Crystal, Symmetry, experimental value, Method, Calculated minimum direct energy gap [eV]
Na4CdP2, "R-3m, no. 166", -, HSE06, 1.58
CsRaI3, Cmcm, -, HSE06, 4.78
CsNaIn2Te4, "I422, no. 97", -, HSE06, 2.01
BaCo2O3(CO3), "P1, no. 1", -, r2SCAN+U, 1.69
ZnPS3, "P42, no. 77", -, r²SCAN, 2.86
Cs2SnI3Br3, "Pmn21, no. 31", "Cs2SnI3Br3 (cubic, Fm-3m): band gap 1.43 eV", HSE06, 1.32
KOsO3, "R-3, no. 148", -, r²SCAN, 0.94
AgCSO3F3, R3, -, HSE06, 5.95